Compound & Space group & System & Functional & Remark & Result \\
\hline
SrZnAl & Pnma & - & DFT-r2SCAN & - & per-atom electron population of the occupied Zn(3d) states 10; occupied Zn 3d band centre relative to E$_F$ -7.17 eV; per-atom electron population of the occupied Al(3p) states 3.2; occupied Al 3p band centre relative to E$_F$ -1.63 eV \\
LaY$_2$Ni$_3$In$_3$ & Amm2 & - & DFT-r2SCAN & - & per-atom electron population of the occupied Ni(3d) states 8.9; occupied Ni 3d band centre relative to E$_F$ -1.64 eV; per-atom electron population of the occupied In(5s) states 1.2; occupied In 5s band centre relative to E$_F$ -5.83 eV; per-atom electron population of the occupied In(5p) states 2.3; occupied In 5p band centre relative to E$_F$ -2.44 eV \\
TcOF$_3$ & P2$_1$2$_1$2$_1$ & - & DFT-r2SCAN & - & electron density-of-states effective mass 2.8 m0; conduction band effective density of states N$_c$ at 300 K 1.2e+20 per cm³; energy difference from the first conduction band to the next with the same spin 0.00 eV; hole effective mass m$_h$* 15 m0; effective hole mass for density of states calculations 9.8 m0; N$_v$ at 300 K 7.6e+20 per cm³ \\
BaSrAs & P3m1 & - & r2SCAN+rVV10 & - & mean Bader atomic volume of barium 46.3 Å^3; mean Bader atomic volume of strontium 47.6 Å^3; mean Bader atomic volume of arsenic 51.7 Å^3 \\
arsenic(V) fluoride & P6$_3$/mmc & - & r2SCAN+rVV10 shifted to the HSE06 gap & - & long-wavelength refractive index 1.41; optical permittivity ε$_{opt}$ 2.00; index of refraction at 589 nm 1.42; optical birefringence (λ → ∞) 0.008; birefringence (λ = 589 nm) 0.008; Abbe number 91 \\
Fe$_5$Al & P4/mmm & - & DFT-r2SCAN & - & closest Fe–Fe contact distance 2.46 Å; minimum iron–aluminum bond distance d$_{min}$ 2.53 Å \\
K$_2$UWO$_6$ & I4/mmm & - & r2SCAN+U & - & E$_{hull}$ 42 meV atom⁻¹; theoretical density 6.96 g/cm³ \\
Ni$_2$IrSn$_4$ & R$\bar{3}$m & 193Ir Mössbauer parameters & DFT-r2SCAN & - & Ir isomer shift relative to Ir metal 0.01 mm/s \\
Nd$_2$Te$_4$O$_{11}$ & C2/c & - & DFT-r2SCAN & - & average QTAIM charge of Nd 2.32 e; average QTAIM charge of Te 2.35 e; average QTAIM charge of O -1.27 e \\
Na$_3$AgS$_2$ & Ibam & - & DFT-r2SCAN & - & average QTAIM charge of Na 0.84 e; average QTAIM charge of Ag 0.18 e; average QTAIM charge of S -1.35 e \\
Sc$_8$C$_4$O & R$\bar{3}$m & - & DFT-r2SCAN & metallic, and in good metals electrons carry most of the heat & bulk-to-shear modulus ratio 1.50; longitudinal elastic wave velocity (v$_l$) 7.81 km s⁻¹; shear sound velocity 4.64 km s⁻¹; v$_m$ 5.14 km s⁻¹; Debye temperature T$_D$ 611 K; lower limit of lattice thermal conductivity 1.5 W/(m·K) \\
Pd$_7$Pt$_3$ & C2/m & - & DFT-r2SCAN & - & formation energy from the elements -0.02 eV atom⁻¹ \\
Tl$_3$PuBr$_8$ & C222 & - & r2SCAN+rVV10 & - & saturation magnetic polarisation J$_s$ 0.11 T; spin polarisation at the Fermi level 37 % \\
Li$_4$Mo$_5$O$_{17}$ & P$\bar{1}$ & - & r2SCAN shifted to the HSE06 gap & - & refractive index for 589 nm light polarised at an angle of 45° to the a-axis 2.10; refractive index n for 589 nm light polarised at 31° to the c axis 2.20; refractive index for 589 nm light polarised at an angle of 18° to the b-axis 2.30 \\
NiZnSb2 & P-3m1 & - & DFT-r2SCAN & - & CIELAB lightness L* 83; redness (a*) 4; b* (CIELAB color) 7; C* 8 \\
Pb$_5$Bi$_2$Se$_8$ & P$\bar{3}$m1 & - & r2SCAN+rVV10 & - & cell volume per atom 28.9 Å3/atom \\